Simulation summary

According to r²SCAN, vacancy-mediated Nb diffusion in Al3Ni2 (P-3m1, no. 164) (substitutional on the Al site, paired with V_Al) (remark: a structure wasn't relaxed in its final electronic state) has a q_Bader(Nb) at the transition state of 1.07 e, a local magnetic moment on Nb in the transition state of 0 Bohr magnetons, a relaxation volume ΔV_rel at the transition state of 3.3 Å³, a minimum Nb-Ni distance at the transition state of 2.43 Å and a minimum Nb-Al distance at the transition state of 2.82 Å.
According to r²SCAN, Nb migration by the vacancy mechanism in Ti2CN (I41/amd) (an ordered alloy, on Ti's site, paired with a vacancy of Ti) has a q_Bader(Nb) at the transition state of 1.97 e, a local magnetic moment on Nb in the transition state of 0 Bohr magnetons, a relaxation volume ΔV_rel at the transition state of 6.2 Å³, a minimum Nb-N distance at the transition state of 1.92 Å and a minimum Nb-C distance at the transition state of 2.31 Å.
According to r²SCAN, interstitial Nb diffusion in Ni3Si (Pm-3m, no. 221) has a Bader charge of Nb in the lowest-energy configuration of 1.30 e, a local magnetic moment on Nb in the most stable configuration of 0 Bohr magnetons, a relaxation volume in the lowest-energy state of 27.8 Å³, a nearest niobium-nickel separation in the lowest-energy state of 2.52 Å and a nearest niobium-silicon separation in the lowest-energy state of 2.66 Å.